Calculated properties

crystal & symmetry & functional & net spin moment [μ_B/atom] \\
\hline
Ti2NbAu2B4 & P21/m & DFT-r2SCAN & 0.0 \\
CdIn2GeP4 & I-4 & r2SCAN+rVV10 & 0.0 \\
MgAu2InSn2 & P-4m2 & DFT-r2SCAN & 0.0 \\
Ca7Ag16CdTe16 & P2/m & HSEsol & 0.0 \\